## intermetallic NbCo3, (0001) thin film, t ≈ 14 Å, outermost Co atoms replaced with Ir
PBEsol results
remark: doubtful: the result may have an error that comes from the set-up or the analysis
distance from a replaced site to the nearest atom of the rest of the film: 2.547 Å